First-principles data

Crystal & Space group & Case & Functional & Remark & Result \\
\hline
D1a MoNi₄ & - & (1 1 0) surface plane, film thickness 12.2 Å & DFT-PBE & - & average DOS within approximately ±0.2 eV of the Fermi level 1.174 states/eV per atom \\
1T-LiTiS₂ & P3̄m1 & (101̄0) surface plane, film thickness 5.9 Å & DFT-PBE & - & average DOS within approximately ±0.2 eV of the Fermi level 0.778 states/eV per atom \\
rhombohedral ordered Zr₀.₅Ti₀.₅N & R3̄m & (112̄0) surface plane, film thickness 4.7 Å & DFT-PBEsol & doubtful & average DOS within approximately ±0.2 eV of the Fermi level 0.526 states/eV per atom \\
hexagonal Ti₂GaAs₃ & P6̄m2 & (112̄0) surface plane, film thickness 5.4 Å & DFT-r2SCAN & - & average DOS within approximately ±0.2 eV of the Fermi level 0.415 states/eV per atom \\
orthorhombic ordered MnP₀.₅As₀.₅ & Pmc2₁ & - & AM05 & - & average DOS within approximately ±0.2 eV of the Fermi level 0.531 states/eV per atom; electron spin polarization in an energy window around EF -51.70 %; largest atomic spin magnetic moment 1.539 μB \\
B2 ZrRu & - & (1 1 0) surface plane, film thickness 18.3 Å & DFT-PBE & - & average DOS within approximately ±0.2 eV of the Fermi level 0.523 states/eV per atom \\
monoclinic ordered Ge₀.₅SiSn₀.₅C & Cm & (0 1 0) surface plane, film thickness 5.2 Å & DFT-PBEsol & - & average DOS within approximately ±0.2 eV of the Fermi level 0.414 states/eV per atom \\
Na₂Au₃ & - & (100) film, ~7 Å thick, outermost Au replaced by Ag & DFT-PBE & doubtful & average DOS within approximately ±0.2 eV of the Fermi level 0.329 states/eV per atom \\
alpha-TiO & C2/m & (010) surface, 4.1 Å film & DFT (LDA) & - & average DOS within approximately ±0.2 eV of the Fermi level 0.518 states/eV per atom \\
B20-type MnGe & - & (0 0 1) surface plane, film thickness 4.6 Å & RPBE & - & average DOS within approximately ±0.2 eV of the Fermi level 0.594 states/eV per atom; electron spin polarization in an energy window around EF -22.32 %; largest atomic spin magnetic moment 2.778 μB \\
tetragonal ThCo₂Si₂ & I4/mmm & (1 0 0) surface plane, film thickness 4.0 Å & DFT-r2SCAN & - & average DOS within approximately ±0.2 eV of the Fermi level 0.416 states/eV per atom; largest atomic spin magnetic moment 0.000 μB \\
ZrTiSi4 & Amm2 & (010) surface, 5.4 Å film & DFT-PBE & - & average DOS within approximately ±0.2 eV of the Fermi level 0.769 states/eV per atom \\
FeNiP4 & P2/m & (110) surface, 10.0 Å film & DFT (LDA) & doubtful & average DOS within approximately ±0.2 eV of the Fermi level 0.268 states/eV per atom \\
tetragonal Ti₂HfCN₂ & I4/mmm & (1 1 0) surface plane, film thickness 4.4 Å & DFT-PBEsol & - & average DOS within approximately ±0.2 eV of the Fermi level 0.459 states/eV per atom \\
monoclinic MoRuNi & C2/m & (0 0 1) surface plane, film thickness 12.0 Å & DFT-r2SCAN & - & average DOS within approximately ±0.2 eV of the Fermi level 1.032 states/eV per atom \\
orthorhombic WPtNi & Imm2 & (1 0 0) surface plane, film thickness 6.8 Å & DFT-PBE & - & average DOS within approximately ±0.2 eV of the Fermi level 0.842 states/eV per atom \\